Calculated properties

otavite (CdCO₃) by vdW-DF-cx -> C33 99.6 GPa, C44 34.8 GPa, C66 44.5 GPa